Relaxed structures from a DFT study of the reaction NH3(g) + C2H5* → NH2* + C2H6(g) (exchange with a surface group; the molecule's H atom bonds to the surface group's C atom, and the rest of the molecule stays on the surface) at a surface Al atom on otherwise H-covered AlN(0001)

They can include metastable forms and reference structures, such as a clean host or a free molecule. Learned potentials proposed many of the starting structures, and made any amorphous part.

A slab (Al48B3C2F9H25N49), relaxed in r2SCAN+rVV10 with the first 45 atoms held:
136
Lattice="10.7519 0 0 -5.3759 9.3114 0 0 0 27.5" pbc="T T F"
F 3.006 1.156 6
F 8.248 2.026 6
F -0.502 3.026 6
F -2.37 4.259 6
F 2.872 5.129 6
F 4.874 6.13 6
F 3.006 7.363 6
F -2.504 8.233 6
F -0.502 9.234 6
B 3.584 0 6.457
B -1.792 3.104 6.457
B 3.584 6.208 6.457
H 8.96 0 6.987
H 0.896 1.552 6.987
H 6.272 1.552 6.987
H 3.584 3.104 6.987
H 0.896 4.656 6.987
H 6.272 4.656 6.987
H -1.792 6.208 6.987
H -4.48 7.76 6.987
H 0.896 7.76 6.987
N 3.584 0 7.997
N 8.96 0 7.997
N 0.896 1.552 7.997
N 6.272 1.552 7.997
N -1.792 3.104 7.997
N 3.584 3.104 7.997
N 0.896 4.656 7.997
N 6.272 4.656 7.997
N -1.792 6.208 7.997
N 3.584 6.208 7.997
N -4.48 7.76 7.997
N 0.896 7.76 7.997
Al 1.792 0 8.585
Al 7.168 0 8.585
Al -0.896 1.552 8.585
Al 4.48 1.552 8.585
Al 1.792 3.104 8.585
Al 7.168 3.104 8.585
Al -0.896 4.656 8.585
Al 4.48 4.656 8.585
Al -3.584 6.208 8.585
Al 1.792 6.208 8.585
Al -0.896 7.76 8.585
Al 4.48 7.76 8.585
N -0.894 1.549 10.476
N 4.482 1.557 10.471
N 1.792 3.104 10.461
N 7.164 3.108 10.476
N 4.483 4.649 10.467
N -0.893 4.663 10.477
N -3.584 6.208 10.464
N 1.786 6.208 10.47
N -0.893 7.754 10.47
N 4.485 7.762 10.469
N -3.591 9.31 10.47
N 1.791 9.308 10.459
Al 0.9 1.55 11.089
Al 6.272 1.551 11.081
Al -1.791 3.107 11.086
Al 3.586 3.107 11.093
Al 0.9 4.658 11.093
Al 6.264 4.66 11.094
Al -1.792 6.212 11.096
Al 3.585 6.205 11.082
Al -4.481 7.761 11.096
Al 0.893 7.755 11.094
Al -1.793 9.309 11.078
Al 3.585 9.304 11.084
N 6.278 1.549 12.95
N 0.902 1.55 12.965
N -1.79 3.111 13.002
N 3.583 3.105 12.966
N 0.904 4.656 12.967
N 6.258 4.665 12.971
N -1.794 6.216 12.975
N 3.586 6.201 12.972
N -4.478 7.76 12.973
N 0.89 7.757 12.97
N -1.795 9.308 12.972
N 3.583 9.299 12.954
Al 9.867 1.52 13.551
Al 4.489 1.557 13.56
Al 1.796 3.102 13.606
Al 7.134 3.111 13.555
Al 4.47 4.647 13.617
Al -0.874 4.69 13.573
Al 1.793 6.21 13.592
Al 7.165 6.209 13.611
Al -0.893 7.76 13.601
Al 4.482 7.754 13.59
Al -3.591 9.31 13.59
Al 1.794 9.307 13.589
N 4.512 1.544 15.424
N 9.843 1.538 15.441
N 7.159 3.12 15.447
N 1.799 9.307 15.444
N 1.791 0.01 15.485
N 1.791 3.097 15.468
N 4.46 4.632 15.513
N -0.884 4.671 15.478
N 1.791 6.212 15.466
N 7.167 6.206 15.473
N -0.904 7.774 15.505
N 4.481 7.751 15.464
Al -1.792 3.107 15.703
Al 3.59 0.034 15.929
Al 3.579 6.206 16.021
Al 6.302 1.541 16.105
Al 0.873 1.573 16.135
Al 0.922 4.651 16.139
Al 0.911 7.772 16.128
Al 6.27 7.75 16.13
Al 3.57 9.296 16.129
Al 3.576 3.046 16.155
Al 6.268 4.669 16.15
Al -1.812 6.215 16.172
H 0.745 1.58 17.716
H 6.369 1.573 17.691
H 0.994 4.683 17.733
H 6.246 4.667 17.745
H 6.234 7.746 17.732
H 0.968 7.766 17.729
H 3.579 9.26 17.72
H 2.656 0.505 17.849
H -1.797 6.217 17.759
H 4.511 0.521 17.898
N 3.573 6.288 17.991
C 3.569 2.512 18.086
C 3.569 0.981 18.259
H 2.741 6.791 18.312
H 4.396 6.8 18.32
H 3.575 5.375 18.442
H 2.688 2.902 18.605
H 4.453 2.895 18.608
H 3.537 0.64 19.298

A slab (Al48B3C2F9H25N49), relaxed in r2SCAN+rVV10 with the first 45 atoms held:
136
Lattice="10.7519 0 0 -5.3759 9.3114 0 0 0 27.5" pbc="T T F"
F 3.006 1.156 6
F 8.248 2.026 6
F -0.502 3.026 6
F -2.37 4.259 6
F 2.872 5.129 6
F 4.874 6.13 6
F 3.006 7.363 6
F -2.504 8.233 6
F -0.502 9.234 6
B 3.584 0 6.457
B -1.792 3.104 6.457
B 3.584 6.208 6.457
H 8.96 0 6.987
H 0.896 1.552 6.987
H 6.272 1.552 6.987
H 3.584 3.104 6.987
H 0.896 4.656 6.987
H 6.272 4.656 6.987
H -1.792 6.208 6.987
H -4.48 7.76 6.987
H 0.896 7.76 6.987
N 3.584 0 7.997
N 8.96 0 7.997
N 0.896 1.552 7.997
N 6.272 1.552 7.997
N -1.792 3.104 7.997
N 3.584 3.104 7.997
N 0.896 4.656 7.997
N 6.272 4.656 7.997
N -1.792 6.208 7.997
N 3.584 6.208 7.997
N -4.48 7.76 7.997
N 0.896 7.76 7.997
Al 1.792 0 8.585
Al 7.168 0 8.585
Al -0.896 1.552 8.585
Al 4.48 1.552 8.585
Al 1.792 3.104 8.585
Al 7.168 3.104 8.585
Al -0.896 4.656 8.585
Al 4.48 4.656 8.585
Al -3.584 6.208 8.585
Al 1.792 6.208 8.585
Al -0.896 7.76 8.585
Al 4.48 7.76 8.585
N 1.788 0 10.475
N 7.168 -0.001 10.459
N -0.893 1.549 10.475
N 4.481 1.557 10.475
N 1.793 3.104 10.461
N 7.163 3.106 10.475
N 4.483 4.649 10.466
N -0.893 4.66 10.475
N 1.786 6.206 10.468
N 7.167 6.207 10.461
N -0.894 7.757 10.474
N 4.484 7.764 10.467
Al 3.585 0.001 11.09
Al 0.898 1.554 11.089
Al 6.272 1.551 11.086
Al -1.792 3.105 11.087
Al 3.585 3.109 11.096
Al 0.9 4.657 11.094
Al 6.264 4.657 11.095
Al -1.793 6.208 11.087
Al 3.585 6.204 11.08
Al 0.898 7.755 11.089
Al 6.269 7.759 11.09
Al 3.585 9.307 11.086
N 3.586 0.002 13.006
N 0.899 1.555 12.965
N 6.274 1.55 12.958
N -1.793 3.106 13
N 3.581 3.11 12.971
N 0.903 4.655 12.968
N 6.26 4.661 12.971
N -1.795 6.209 12.961
N 3.587 6.202 12.966
N 0.901 7.756 12.96
N 6.271 7.756 12.963
N 3.583 9.304 12.956
Al 9.867 1.523 13.564
Al 4.496 1.584 13.578
Al 1.796 3.105 13.619
Al 7.135 3.109 13.567
Al -0.878 4.683 13.57
Al 4.472 4.653 13.621
Al 1.798 6.208 13.592
Al 7.165 6.208 13.606
Al -0.877 7.735 13.572
Al 4.479 7.755 13.587
Al -3.613 9.309 13.573
Al 1.794 9.308 13.595
N 1.795 9.308 15.447
N 1.784 0.001 15.473
N 9.854 1.541 15.457
N 4.497 1.565 15.469
N 1.786 3.099 15.481
N 7.155 3.109 15.461
N 4.465 4.644 15.507
N -0.893 4.669 15.466
N -3.583 6.209 15.463
N 1.796 6.211 15.462
N -0.889 7.751 15.471
N 4.483 7.759 15.454
Al 3.591 0.007 15.733
Al 8.958 3.105 15.72
Al 3.584 6.215 16.021
Al 6.297 1.53 16.146
Al 0.909 4.658 16.137
Al 6.27 4.673 16.149
Al 6.268 7.744 16.133
Al 0.916 7.767 16.134
Al 3.571 9.298 16.132
Al 0.892 1.565 16.159
Al 3.553 3.093 16.22
Al -1.814 6.21 16.166
H 0.816 1.513 17.737
H 6.372 1.525 17.726
H 0.917 4.714 17.722
H 6.28 4.686 17.74
H -1.796 6.221 17.749
H 0.955 7.75 17.729
H 6.217 7.729 17.728
H 3.585 9.26 17.721
N 3.622 6.32 17.979
H 3.625 1.641 18.193
C 3.655 2.748 18.179
H 2.76 6.736 18.34
H 4.402 6.914 18.276
H 3.741 5.411 18.426
H 4.699 2.944 18.458
H 1.703 2.92 19.139
C 2.738 3.204 19.32
H 2.724 4.285 19.479
H 3.05 2.759 20.268

A slab (Al48B3C2F9H25N49), relaxed in r2SCAN+rVV10 with the first 45 atoms held:
136
Lattice="10.7519 0 0 -5.3759 9.3114 0 0 0 27.5" pbc="T T F"
F 3.006 1.156 6
F 8.248 2.026 6
F -0.502 3.026 6
F -2.37 4.259 6
F 2.872 5.129 6
F 4.874 6.13 6
F 3.006 7.363 6
F -2.504 8.233 6
F -0.502 9.234 6
B 3.584 0 6.457
B -1.792 3.104 6.457
B 3.584 6.208 6.457
H 8.96 0 6.987
H 0.896 1.552 6.987
H 6.272 1.552 6.987
H 3.584 3.104 6.987
H 0.896 4.656 6.987
H 6.272 4.656 6.987
H -1.792 6.208 6.987
H -4.48 7.76 6.987
H 0.896 7.76 6.987
N 3.584 0 7.997
N 8.96 0 7.997
N 0.896 1.552 7.997
N 6.272 1.552 7.997
N -1.792 3.104 7.997
N 3.584 3.104 7.997
N 0.896 4.656 7.997
N 6.272 4.656 7.997
N -1.792 6.208 7.997
N 3.584 6.208 7.997
N -4.48 7.76 7.997
N 0.896 7.76 7.997
Al 1.792 0 8.585
Al 7.168 0 8.585
Al -0.896 1.552 8.585
Al 4.48 1.552 8.585
Al 1.792 3.104 8.585
Al 7.168 3.104 8.585
Al -0.896 4.656 8.585
Al 4.48 4.656 8.585
Al -3.584 6.208 8.585
Al 1.792 6.208 8.585
Al -0.896 7.76 8.585
Al 4.48 7.76 8.585
N -0.894 1.549 10.477
N 4.482 1.557 10.471
N 1.792 3.104 10.462
N 7.163 3.108 10.476
N 4.483 4.65 10.467
N -0.893 4.663 10.478
N -3.584 6.208 10.465
N 1.786 6.208 10.471
N -0.893 7.753 10.47
N 4.485 7.762 10.469
N -3.591 9.31 10.471
N 1.791 9.308 10.46
Al 0.9 1.55 11.09
Al 6.273 1.551 11.082
Al -1.791 3.107 11.086
Al 3.586 3.107 11.094
Al 0.9 4.658 11.093
Al 6.264 4.66 11.095
Al -1.792 6.212 11.096
Al 3.585 6.204 11.082
Al -4.481 7.761 11.097
Al 0.893 7.756 11.095
Al -1.793 9.309 11.079
Al 3.585 9.305 11.084
N 6.278 1.549 12.951
N 0.902 1.551 12.966
N -1.79 3.111 13.002
N 3.583 3.105 12.967
N 0.904 4.656 12.969
N 6.258 4.665 12.972
N -1.793 6.216 12.976
N 3.585 6.2 12.972
N -4.478 7.759 12.973
N 0.891 7.757 12.971
N -1.794 9.308 12.974
N 3.583 9.299 12.955
Al 9.867 1.52 13.552
Al 4.49 1.558 13.562
Al 1.797 3.102 13.607
Al 7.134 3.111 13.555
Al 4.47 4.646 13.616
Al -0.874 4.69 13.574
Al 1.794 6.21 13.592
Al 7.165 6.209 13.612
Al -0.893 7.76 13.602
Al 4.482 7.754 13.59
Al -3.592 9.31 13.589
Al 1.794 9.307 13.589
N 4.512 1.544 15.427
N 9.843 1.538 15.443
N 7.16 3.12 15.449
N 1.799 9.308 15.445
N 1.791 0.009 15.485
N 1.791 3.096 15.47
N 4.46 4.633 15.515
N -0.884 4.671 15.48
N -3.585 6.207 15.474
N 1.791 6.212 15.467
N -0.903 7.774 15.506
N 4.482 7.751 15.465
Al -1.792 3.107 15.707
Al 3.589 0.033 15.925
Al 3.579 6.206 16.022
Al 6.303 1.541 16.107
Al 0.873 1.572 16.136
Al 0.922 4.651 16.141
Al 0.911 7.772 16.129
Al 6.271 7.75 16.131
Al 3.57 9.297 16.129
Al 3.576 3.047 16.157
Al 6.268 4.67 16.152
Al -1.813 6.216 16.173
H 0.746 1.577 17.718
H 6.372 1.575 17.692
H 0.995 4.68 17.736
H 6.247 4.669 17.746
H 6.235 7.744 17.733
H 0.972 7.769 17.73
H 3.578 9.262 17.721
H 2.667 0.507 17.845
H -1.798 6.218 17.761
H 4.521 0.533 17.919
N 3.576 6.29 17.993
C 3.569 2.518 18.09
C 3.573 0.988 18.268
H 2.764 6.826 18.312
H 4.417 6.773 18.321
H 3.541 5.379 18.446
H 2.686 2.908 18.606
H 4.451 2.905 18.612
H 3.525 0.65 19.307

A slab (Al48B3C2F9H25N49), relaxed in r2SCAN+rVV10 with the first 45 atoms held:
136
Lattice="10.7519 0 0 -5.3759 9.3114 0 0 0 27.5" pbc="T T F"
F 3.006 1.156 6
F 8.248 2.026 6
F -0.502 3.026 6
F -2.37 4.259 6
F 2.872 5.129 6
F 4.874 6.13 6
F 3.006 7.363 6
F -2.504 8.233 6
F -0.502 9.234 6
B 3.584 0 6.457
B -1.792 3.104 6.457
B 3.584 6.208 6.457
H 8.96 0 6.987
H 0.896 1.552 6.987
H 6.272 1.552 6.987
H 3.584 3.104 6.987
H 0.896 4.656 6.987
H 6.272 4.656 6.987
H -1.792 6.208 6.987
H -4.48 7.76 6.987
H 0.896 7.76 6.987
N 3.584 0 7.997
N 8.96 0 7.997
N 0.896 1.552 7.997
N 6.272 1.552 7.997
N -1.792 3.104 7.997
N 3.584 3.104 7.997
N 0.896 4.656 7.997
N 6.272 4.656 7.997
N -1.792 6.208 7.997
N 3.584 6.208 7.997
N -4.48 7.76 7.997
N 0.896 7.76 7.997
Al 1.792 0 8.585
Al 7.168 0 8.585
Al -0.896 1.552 8.585
Al 4.48 1.552 8.585
Al 1.792 3.104 8.585
Al 7.168 3.104 8.585
Al -0.896 4.656 8.585
Al 4.48 4.656 8.585
Al -3.584 6.208 8.585
Al 1.792 6.208 8.585
Al -0.896 7.76 8.585
Al 4.48 7.76 8.585
N 1.786 0.001 10.468
N 7.166 0.001 10.462
N -0.893 1.548 10.476
N 4.482 1.56 10.467
N 1.793 3.104 10.461
N 7.163 3.101 10.475
N -0.893 4.659 10.475
N 4.481 4.651 10.475
N -3.584 6.209 10.459
N 1.788 6.207 10.475
N -0.891 7.756 10.467
N 4.48 7.763 10.474
Al 3.586 0.003 11.079
Al 8.958 0 11.089
Al 6.264 1.549 11.095
Al 0.9 1.551 11.093
Al -1.792 3.103 11.087
Al 3.585 3.1 11.096
Al 0.898 4.654 11.09
Al 6.272 4.656 11.084
Al -1.79 6.213 11.086
Al 3.583 6.207 11.09
Al -4.479 7.763 11.087
Al 0.894 7.759 11.093
N 3.587 0.005 12.965
N 8.955 -0.001 12.964
N 6.259 1.545 12.972
N 0.903 1.553 12.967
N 3.581 3.1 12.97
N 8.959 3.102 13.001
N 0.899 4.653 12.966
N 6.277 4.657 12.956
N -1.791 6.216 12.955
N 3.584 6.206 13.003
N -4.478 7.762 12.958
N 0.897 7.761 12.967
Al 7.164 0 13.61
Al -0.877 1.525 13.57
Al 4.47 1.556 13.618
Al 1.796 3.103 13.618
Al 7.135 3.097 13.566
Al 4.498 4.628 13.576
Al -0.886 4.686 13.564
Al -3.581 6.213 13.59
Al 1.764 6.208 13.581
Al -0.895 7.765 13.588
Al 4.495 7.782 13.575
Al -3.579 9.309 13.587
N -3.578 6.215 15.442
N 7.167 0.001 15.468
N 9.861 1.54 15.468
N 4.461 1.564 15.505
N 1.788 3.107 15.48
N 7.155 3.094 15.461
N 4.509 4.648 15.463
N -0.902 4.669 15.457
N 1.784 6.199 15.483
N -0.891 7.763 15.457
N 4.482 7.767 15.473
N -3.583 9.305 15.456
Al 8.958 3.103 15.721
Al 3.592 6.196 15.752
Al -1.797 9.304 16.017
Al 0.912 1.547 16.128
Al 6.264 1.535 16.148
Al 6.307 4.68 16.14
Al -1.806 6.224 16.127
Al -4.463 7.751 16.135
Al 0.893 7.774 16.146
Al 3.561 3.122 16.208
Al 0.888 4.635 16.168
Al 3.561 9.31 16.167
H 0.941 1.474 17.716
H 6.23 1.529 17.744
H 0.775 4.639 17.747
H 6.44 4.693 17.717
H -1.796 6.287 17.72
H -4.438 7.757 17.726
H 0.859 7.786 17.737
H 8.952 0.006 17.751
N -1.804 9.218 17.976
C 3.632 3.596 18.133
H 3.314 4.66 18.065
H -1.809 8.239 18.278
H 4.404 0.348 18.374
H 2.746 0.359 18.373
H 4.696 3.682 18.376
H 1.84 2.85 19.15
C 2.902 3.003 19.338
H 3.332 2.042 19.635
H 2.993 3.65 20.213

A slab (Al48B3F9H19N49), relaxed in r2SCAN+rVV10 with the first 45 atoms held:
128
Lattice="10.7519 0 0 -5.3759 9.3114 0 0 0 27.5" pbc="T T F"
F 3.006 1.156 6
F 8.248 2.026 6
F -0.502 3.026 6
F -2.37 4.259 6
F 2.872 5.129 6
F 4.874 6.13 6
F 3.006 7.363 6
F -2.504 8.233 6
F -0.502 9.234 6
B 3.584 0 6.457
B -1.792 3.104 6.457
B 3.584 6.208 6.457
H 8.96 0 6.987
H 0.896 1.552 6.987
H 6.272 1.552 6.987
H 3.584 3.104 6.987
H 0.896 4.656 6.987
H 6.272 4.656 6.987
H -1.792 6.208 6.987
H -4.48 7.76 6.987
H 0.896 7.76 6.987
N 3.584 0 7.997
N 8.96 0 7.997
N 0.896 1.552 7.997
N 6.272 1.552 7.997
N -1.792 3.104 7.997
N 3.584 3.104 7.997
N 0.896 4.656 7.997
N 6.272 4.656 7.997
N -1.792 6.208 7.997
N 3.584 6.208 7.997
N -4.48 7.76 7.997
N 0.896 7.76 7.997
Al 1.792 0 8.585
Al 7.168 0 8.585
Al -0.896 1.552 8.585
Al 4.48 1.552 8.585
Al 1.792 3.104 8.585
Al 7.168 3.104 8.585
Al -0.896 4.656 8.585
Al 4.48 4.656 8.585
Al -3.584 6.208 8.585
Al 1.792 6.208 8.585
Al -0.896 7.76 8.585
Al 4.48 7.76 8.585
N 9.855 1.549 10.475
N 4.484 1.557 10.468
N 1.788 3.104 10.458
N 7.166 3.114 10.47
N -0.894 4.667 10.478
N 4.483 4.654 10.473
N -3.582 6.208 10.469
N 1.79 6.209 10.482
N -0.894 7.75 10.464
N 4.484 7.756 10.478
N -3.596 9.309 10.464
N 1.794 9.302 10.455
Al 0.898 1.547 11.087
Al 6.285 1.551 11.064
Al -1.789 3.111 11.085
Al 3.582 3.107 11.078
Al 0.895 4.657 11.091
Al 6.268 4.661 11.098
Al -1.791 6.217 11.112
Al 3.585 6.203 11.102
Al -4.477 7.76 11.101
Al 0.884 7.759 11.1
Al -1.797 9.302 11.066
Al 3.585 9.304 11.083
N 6.307 1.547 12.919
N 3.575 3.101 12.946
N -1.802 9.305 12.942
N 0.899 1.548 12.958
N -1.785 3.118 12.997
N 0.898 4.654 12.967
N 6.258 4.66 12.982
N -1.793 6.227 12.998
N 3.585 6.194 13.029
N -4.473 7.758 12.978
N 0.872 7.765 12.979
N 3.586 9.296 12.953
Al 4.507 1.541 13.485
Al 9.865 1.525 13.549
Al 1.796 0.003 13.603
Al 1.788 3.096 13.595
Al 7.146 3.104 13.558
Al 4.479 4.604 13.611
Al -0.877 4.695 13.588
Al 1.754 6.216 13.581
Al 7.165 6.209 13.634
Al 4.501 7.776 13.589
Al 1.797 9.305 13.591
Al -0.915 7.791 13.655
N 4.576 1.556 15.298
N 9.833 1.537 15.43
N 1.809 9.3 15.444
N 1.777 0.021 15.48
N 1.786 3.084 15.462
N 7.175 3.121 15.452
N -0.872 4.68 15.493
N 1.763 6.219 15.47
N 7.152 6.195 15.495
N 4.486 7.746 15.486
N 4.432 4.578 15.562
N -0.942 7.839 15.562
Al -1.78 3.114 15.724
Al 3.564 6.191 15.759
Al 3.56 0.171 16.073
Al 6.303 1.535 16.057
Al 0.85 1.556 16.136
Al 3.551 2.912 16.075
Al 0.929 4.64 16.167
Al 6.276 4.653 16.191
Al -1.815 6.241 16.2
Al -4.458 7.76 16.171
Al 0.883 7.799 16.178
Al 3.562 9.304 16.159
N 3.398 1.552 17.535
H 6.192 1.568 17.649
H 8.952 0.032 17.739
H 0.668 1.639 17.711
H 1.089 4.625 17.749
H 6.23 4.58 17.775
H -1.799 6.152 17.781
H -4.442 7.788 17.757
H 0.955 7.779 17.761
H 4.266 1.549 18.076
H 2.625 1.551 18.198
